Calculated properties

* aqueous species Al(C2H4O7P2)(H2O)4⁻, octahedral, singlet, ligand bound by 2 phosphoryl O, protonated at alcohol O; ligand, in any protonation state: 1-hydroxyethane-1,1-diphosphonate: B3LYP-D4/C-PCM with 12 explicit outer waters mean bond length from Al to the ligand's phosphoryl O 1.856 Å, mean bond length from Al to water 1.943 Å, number of hydrogen bonds donated to the outer waters 6, number of hydrogen bonds accepted from the outer waters 9